DFT results

At the r2SCAN+rVV10 level, a-SiBLaON (21.9 at.% Si, 14.9 at.% B, 4.5 at.% La, 30.5 at.% O and 28.2 at.% N) (remark: a learned potential made the glass) shows a dens. of 3.044 g/cm3, an elastic modulus of 108 GPa, an average cation coordination number of 3.92, a mean nearest-neighbour bond distance of 1.791 angstrom and a ΔE_form of -1.98 eV atom⁻¹.
According to r2SCAN+rVV10, amorphous hafnium scandium yttrium zirconium oxide (Hf0.49Sc0.22Y0.18Zr0.11O1.8) (remark: a learned potential made the glass) has a dens. of 7.199 g/cm3, an elastic modulus of 141 GPa, an average cation coordination number of 6.36, a mean nearest-neighbour bond distance of 2.150 angstrom and a ΔE_form of -3.78 eV atom⁻¹.
At the r2SCAN+rVV10 level, a-Si0.873C0.127:H (37 at.% H, density 2.089 g/cm³) (remark: a learned potential made the glass) shows an elastic modulus of 81.4 GPa, a ⟨CN⟩ of 4.00, a mean nearest-neighbour bond distance of 2.297 angstrom, a ΔE_form of 0.135 eV atom⁻¹ and a pressure of 3.9 GPa.
According to r²SCAN, a-La-Mg-O (cation ratio La:Mg = 90:10) (remark: a learned potential made the glass) has a dielectric constant κ (static) of 26.3.
At the HSE level, amorphous As27Ge6Te54.9Se12.1 (remark: a learned potential made the glass) shows a theoretical bandgap without tail states of 1.45 eV.
At the r2SCAN with HSE06's shift level, a-Se-Te-Ge (31 at.% Te and 22 at.% Ge, balance Se) (remark: a learned potential made the glass; this method failed a lab check: Tauc gap, between like materials) shows a theoretical E_Tauc of 1.08 eV.
According to r²SCAN, amorphous Hf69Si25Al6 oxynitride with 22% N (remark: a learned potential made the glass) has a dielectric constant κ (static) of 15.9.
At the r2SCAN+rVV10 level, a-Te-Se-Ge (16 at.% Se and 8 at.% Ge, balance Te) (remark: a learned potential made the glass) shows a dens. of 5.422 g/cm3, an elastic modulus of 18.3 GPa, a ⟨CN⟩ of 2.35, a mean nearest-neighbour bond distance of 2.722 angstrom and a ΔE_form of 0.0740 eV atom⁻¹.
According to r²SCAN, Fe-B-Co amorphous alloy (26 at.% B and 12 at.% Co, balance Fe) (remark: a learned potential made the glass) has a dens. of 7.360 g/cm3, a ⟨CN⟩ of 11.9, a mean nearest-neighbour bond distance of 2.427 angstrom and a ΔE_form of -0.000376 eV atom⁻¹.
At the r2SCAN+rVV10 level, a-Se-Sb-Ge (22 at.% Sb and 14 at.% Ge, balance Se) (remark: a learned potential made the glass) shows a dens. of 4.685 g/cm3, an elastic modulus of 16.0 GPa, a ⟨CN⟩ of 2.54, a mean nearest-neighbour bond distance of 2.515 angstrom and a ΔE_form of -0.195 eV atom⁻¹.
At the r²SCAN level, Co-B-Ni amorphous alloy (31 at.% B and 16 at.% Ni, balance Co) (remark: a learned potential made the glass) shows a dens. of 8.021 g/cm3, a ⟨CN⟩ of 11.8, a mean nearest-neighbour bond distance of 2.333 angstrom and a ΔE_form of -0.0286 eV atom⁻¹.
At the r2SCAN+rVV10 level, a-IGTO (Sn:Ga:In = 46:35:19) (remark: a learned potential made the glass) shows a dens. of 6.276 g/cm3, an elastic modulus of 122 GPa, an average cation coordination number of 5.45, a mean nearest-neighbour bond distance of 2.034 angstrom and a ΔE_form of -1.83 eV atom⁻¹.
At the r²SCAN level, amorphous Si66Al28Ca6 oxide (remark: a learned potential made the glass) shows a dielectric constant κ (static) of 4.81.
According to r2SCAN+D3, a-Te-Ge-Se (20 at.% Ge and 14.4 at.% Se, balance Te) (remark: a learned potential made the glass) has an energy of formation per atom of 0.0241 eV atom⁻¹.
According to r2SCAN with HSE06's shift, a-Te-Ge-Si (32 at.% Ge and 16 at.% Si, balance Te) (remark: a learned potential made the glass) has a refractive index (1550 nm) of 4.160.
At the r2SCAN+rVV10 level, amorphous aluminum phosphorus sodium oxide (Al0.62P0.25Na0.13O1.62) (remark: a learned potential made the glass) shows a dens. of 2.711 g/cm3, an elastic modulus of 81.9 GPa, an average cation coordination number of 4.46, a mean nearest-neighbour bond distance of 1.841 angstrom and a ΔE_form of -2.92 eV atom⁻¹.
According to r2SCAN+rVV10, amorphous hafnium aluminum zirconium oxide (Hf0.36Al0.33Zr0.31O1.835) (remark: a learned potential made the glass) has a dens. of 6.523 g/cm3, an elastic modulus of 152 GPa, an average cation coordination number of 5.98, a mean nearest-neighbour bond distance of 2.043 angstrom and a ΔE_form of -3.54 eV atom⁻¹.
At the r2SCAN with HSE06's shift level, a-HfSiON (26.1 at.% Hf, 7.8 at.% Si, 62.8 at.% O and 3.3 at.% N) (remark: a learned potential made the glass) shows a theoretical E_Tauc of 4.79 eV and a refractive index (633 nm) of 1.986.
At the r2SCAN with HSE06's shift level, a-HfSiON (32 at.% Hf, 5.7 at.% Si, 36.1 at.% O and 26.2 at.% N) (remark: a learned potential made the glass) shows a theoretical E_Tauc of 3.62 eV and a refractive index (633 nm) of 2.320.
According to r2SCAN with HSE06's shift, a-HfZrON (30.7 at.% Hf, 5 at.% Zr, 50.2 at.% O and 14.1 at.% N) (remark: a learned potential made the glass) has a theoretical E_Tauc of 3.82 eV and a refractive index (633 nm) of 2.301.
At the r²SCAN level, amorphous Ta76Ti24 (remark: a learned potential made the glass) shows a dens. of 13.54 g/cm3, a ⟨CN⟩ of 12.7, a mean nearest-neighbour bond distance of 2.968 angstrom and a ΔE_form of 0.156 eV atom⁻¹.
At the r2SCAN+rVV10 level, amorphous Y55Hf20Zr20Si5 oxide (remark: a learned potential made the glass) shows a dens. of 5.974 g/cm3, an elastic modulus of 117 GPa, an average cation coordination number of 6.22, a mean nearest-neighbour bond distance of 2.199 angstrom and a ΔE_form of -3.75 eV atom⁻¹.
At the r2SCAN+rVV10 level, amorphous Si72Ca17Y11 oxynitride with 59% N (remark: a learned potential made the glass) shows a dens. of 3.183 g/cm3, an elastic modulus of 140 GPa, an average cation coordination number of 4.73, a mean nearest-neighbour bond distance of 2.011 angstrom and a ΔE_form of -2.01 eV atom⁻¹.
According to r²SCAN, amorphous silicon lanthanum boron oxide (Si0.65La0.21B0.14O1.825) (remark: a learned potential made the glass) has a dielectric constant κ (static) of 7.88.